Computed values

HSE06 run on CuNb5 (space group Cmmm) finished: θ_D from the mean sound velocity = 293.6 K
HSE06 run on CaNi3ZnAl (space group P2/m) finished: θ_D from the mean sound velocity = 403.5 K
PBEsol run on SrZrNi2 (space group P4/mmm) finished: θ_D from the mean sound velocity = 294.1 K
MACE-MPA-0 (machine-learned potential) run on HfZr3Au4Al4 (space group Imm2) finished: θ_D from the mean sound velocity = 295.9 K
PBEsol run on NbMoN2 (space group Pmc21) finished: θ_D from the mean sound velocity = 738.2 K
optPBE-vdW run on CaPb2SnTe4 (space group P2/m) finished: θ_D from the mean sound velocity = 189.9 K
PBEsol run on V2TaNbC4 (space group Pmmm) finished: θ_D from the mean sound velocity = 762.8 K
PBEsol run on YCuOS (space group R-3m) finished: θ_D from the mean sound velocity = 429.5 K
rev-vdW-DF2 run on chalcopyrite ZnSiSb2 finished: θ_D from the mean sound velocity = 263.9 K
PBEsol run on Li2CaTiO4 (space group I-42m) finished: θ_D from the mean sound velocity = 487.1 K
N12 run on Li2Be2PAs (space group P-6m2) finished: θ_D from the mean sound velocity = 556.5 K
HSE06 run on Ag2HfWO6 (space group R-3) finished: θ_D from the mean sound velocity = 424.6 K
SevenNet-l3i5 (machine-learned potential) run on TiCu2 (space group Fd-3m) finished: θ_D from the mean sound velocity = 371.3 K
PBEsol run on Mg2GaSn (space group I4/mmm) finished: θ_D from the mean sound velocity = 212.0 K
PBEsol run on Na2Cu2HfTe4 (space group C2/m) finished: θ_D from the mean sound velocity = 164.1 K
PBEsol run on BVO4 (space group I41/amd) finished: θ_D from the mean sound velocity = 1045 K
HISS run on ZnAl3 (space group P-6m2) finished: θ_D from the mean sound velocity = 301.5 K
HSE06 run on LuCoZn (space group Imma) finished: θ_D from the mean sound velocity = 231.8 K
PBEsol run on Nb3Mo3Al2 (space group Pmm2) finished: θ_D from the mean sound velocity = 450.9 K
SevenNet-l3i5 (machine-learned potential) run on In4AlSb4As (space group Imm2) finished: θ_D from the mean sound velocity = 173.4 K
PBEsol run on Ti2WPd (space group P4/mmm) finished: θ_D from the mean sound velocity = 346.9 K
SevenNet-0 (machine-learned potential) run on CsAgCdSe2 (space group Cmme) finished: θ_D from the mean sound velocity = 104.7 K
PBEsol run on BeZn5S4Te2 (space group Cm) finished: θ_D from the mean sound velocity = 304.7 K, orientationally averaged effective hole mass (harmonic average) = 0.450 m₀
vdW-DF2 run on RbLiBr2 (space group Immm) finished: θ_D from the mean sound velocity = 154.2 K